First-principles data

compound & symmetry & system & theory & remark & surface energy [J/m^2] \\
\hline
hexagonal Pt2InBi & P-6m2, No. 187 & (10-10)-oriented surface & DFT (r2SCAN) & - & 0.84 \\
monoclinic Tb3Cu2Ge4 & C2/m, No. 12 & (111)-oriented surface & DFT (r2SCAN) & - & 1.27 \\
MnSn15Te16 & Im-3m & (310) surface & r2SCAN+rVV10 & - & 0.38 \\
Ti3Ru4Si & R-3m & (0001) surface & DFT (r2SCAN) & - & 3.01 \\
CsCl-type ScPt & - & (211)-oriented surface & DFT (r2SCAN) & - & 1.40 \\
hexagonal GaHf3N2 & P6_3/mmc, No. 194 & (10-10)-oriented surface & DFT (PBEsol) & - & 1.80 \\
Ga2AlSb3 & I-4m2 & (001) surface & DFT (r2SCAN) & - & 0.74 \\
rhombohedral AuTa11N12 & R32, No. 155 & (10-10)-oriented surface & DFT (r2SCAN) & - & 2.01 \\
tetragonal SrAg2Au & I4/mmm, No. 139 & (105)-oriented surface & DFT (PBEsol) & perhaps lowered by a distortion & 0.41 \\
orthorhombic Sc3Ni2Al4 & Cmcm, No. 63 & (310)-oriented surface & DFT (r2SCAN) & - & 1.60 \\
monoclinic Na2PdBr6 & P2_1/c, No. 14 & (11-3)-oriented surface & r2SCAN+rVV10 & - & 0.25 \\
orthorhombic Hf4RhCu & Cmmm, No. 65 & (131)-oriented surface & r2SCAN+rVV10 & - & 2.10 \\